We ran HSE06 on N substituting for O (N(O)) in calcium vanadium oxide (CaV₂O₆) (space group No. 12) (site 4i at 0.25 0 0.4) (remark: further charges may be stable) and found that its triple donor level (3+/2+) above Ev is 1.25 eV, its triple donor level (3+/2+) below Ec is 3.26 eV, its double donor level (2+/+) above Ev is 1.46 eV, its double donor level (2+/+) below Ec is 3.05 eV, its donor level (+/0) above Ev is 1.52 eV and its donor level (+/0) below Ec is 2.99 eV.
When La substituting for Hg (LaHg) in magnesium mercury selenide (MgHgSe₂) (space group No. 115) is calculated with r2SCAN+rVV10 with HSE06 band edges, the donor level (+/0) above Ev is 1.50 eV and the donor level (+/0) below Ec is 0.01 eV.
When the O vacancy (VO) in double perovskite TaYSr₂O₆ (site 4e at 0.18 0.02 0.27) is calculated with r2SCAN with HSE06 band edges (remark: further charges may be stable), the double donor level (2+/+) above Ev is 3.50 eV, the double donor level (2+/+) below Ec is 1.97 eV, the donor level (+/0) above Ev is 4.45 eV and the donor level (+/0) below Ec is 1.03 eV.
We ran r2SCAN+rVV10 with HSE06 band edges on In substituting for Cd (InCd) in mercury cadmium sulfide (Hg₃CdS₄) (space group No. 31) and found that its donor level (+/0) above Ev is 0.89 eV and its donor level (+/0) below Ec is 0.00 eV.